We ran ωB97M-V/SMD//B3LYP-D4 on the reaction of HF with Si(OH)3–OSiH3 (model compound for SiO2) that cleaves the Si–O linkage in aqueous solution (no further explicit waters, etchant at 1 mol/L, associative path) (remark: this method missed its lab check; the change with temperature is unreliable) and found that its ΔG‡ at 80 °C (maximum rise in G from the reactants or any prior minimum) is 103.2 kJ mol⁻¹ and its base-10 logarithm of the per-bond Eyring rate in s⁻¹ at 80 °C and an etchant concentration of 1 mol L⁻¹ is -2.4. When a Si dangling bond back-bonded to three Si atoms near the interface of a Si(001)/SiO2/HfO2 stack (0.4 Å into the Si from interface 1, the upper (001) face of Si against SiO2, total charge +1, reaction: Si-H + H on an anion → bare Si + H2) is calculated with r2SCAN (remark: one path at one site in one model; the products have a lower arrangement; the same calculation in HSE06 missed its lab check), the EFS relative to isolated DB⁰ + H2(g) + h⁺ at the Si VBM is 0.14 eV.